Computed values

Fe2CoAu (Pmmm), (110) surface, 6.5 Å film
functional: LDA
density of states within about 0.2 eV of the Fermi energy: 1.090 states/eV per atom
largest atomic spin magnetic moment: 2.812 μB

GeSb$_2$Te$_4$(10$\bar{1}$1) (R$\bar{3}$m), d$_{slab}$ = 7.3 Å
functional: WC
calculated bandgap: 0.0 eV

SnPtSSe$_3$ (P3m1), neutral Pt-on-Se antisite defect (PtSe) (site 3 of 3), 24 atoms per supercell
functional: PBE+D3(BJ)
average displacement of first-nearest-neighbor atoms away from the defect site: -0.164 Å
maximum change in position of a host atom: 0.227 Å

CsCl-type RhAl(110), d$_{slab}$ = 10.6 Å
functional: optB88-vdW
density of states within about 0.2 eV of the Fermi energy: 0.373 states/eV per atom

GeSiO4 (Cmmm), Fe substituting for Ge, 1 in 4
functional: revPBE
net magnetic moment of the simulation cell (spin only): 2 μB
largest atomic spin magnetic moment: 1.637 μB

NbRuCoAl (P4mm)
functional: PBEsol
heat of formation: -0.4 eV/atom

Ga$_5$AlN$_4$As$_2$ (P3m1), neutral As-on-N antisite defect (AsN) (site 3 of 4), 36 atoms per supercell
functional: r2SCAN
average displacement of first-nearest-neighbor atoms away from the defect site: 0.322 Å
maximum change in position of a host atom: 0.350 Å

CdHgZn$_2$Se$_4$ (Pm)
functional: Stillinger-Weber (force field)
bulk elastic modulus: 60 GPa

Zn$_6$P$_3$I$_2$Br (P31m)
functional: PET-OMAD-S (machine-learned potential)
heat of formation: -0.3 eV/atom

ScInAlGaN$_4$ (Pm)
functional: PBE
atomic volume: 13 A^3/atom

Al$_4$BSb$_5$(100) (Imm2), d$_{slab}$ = 4.2 Å
functional: PBE
calculated E$_g$ (direct): 1.307 eV

In$_2$AlGaMg$_2$O$_8$ (Pm)
functional: SevenNet-0 (machine-learned potential)
atomic volume: 12 A^3/atom